Computed values

Calculations on ordered Si$_{0.5}$Ge$_{0.5}$O$_{2}$ (Pnc2, No. 30) with DFT-LDA yield a calculated widest gap near the Fermi level of 3.347 eV and a calculated gap between filled and empty levels of 3.347 eV.
Calculations on a (001)-oriented surface of CdSe (Fm$\bar{3}$m, No. 225) (t$_{film}$ = 14.2 Å) with DFT (PBEsol) yield a surface energy of 0.3 J/m2.